Calculated properties

Within DFT-PBEsol, CaNiAlSi2 (space group I-4m2) (on the lattice of CaPdAlSi2) is found to have an electronic density of states near the Fermi level (within about 0.2 eV) of 0.258 states/eV per atom.